DFT results

rSCAN gives the (1 1 0) surface plane of zinc blende boron phosphide (space group F-43m, No. 216) (16.1 Å thick) a VBM depth below vacuum of 5.8 eV.